gallium zinc oxide (amorphous, 1 Ga per 5 Zn), H on metal at an O vacancy holding one H (charge -1; with two electrons trapped on metals); DFT-r2SCAN (remark: such values missed their lab check, which had only other elements; a learned potential made the glass; some sites may ionize in a larger cell; most sites are probably less stable than at charge +1); mean magnitude of the ²H quadrupolar coupling constant C_Q over 6 sites: 0.058 MHz; lowest absolute value of C_Q(²H) across 6 sites: 0.038 MHz; ²H quadrupole coupling e²qQ/h (C_Q), largest magnitude among 6 sites: 0.095 MHz; 1σ spread in the magnitude of C_Q(²H) across 6 sites: 0.022 MHz
InGaZnO4 (R3m) with Y on 25% of the Zn sites (3.1×10²¹ cm⁻³), crystal with Ga and Zn in separate layers, periodic array of neutral dopants, at the undoped r2SCAN lattice, no spin-orbit coupling; DFT-r2SCAN (remark: the same calculation in HSE06 missed its lab check); computed band-gap change ΔE_g for jellium electron doping of the pure host to the same carrier concentration: -0.003 eV; increase in the absorption threshold energy on adding the same number of electrons to the undoped host in jellium: 1.999 eV; m*_e,opt of the undoped host at matched carrier density with jellium compensation: 0.656 mₑ; unscreened plasma energy ħω_p of the undoped host at the same electron density in jellium: 2.54 eV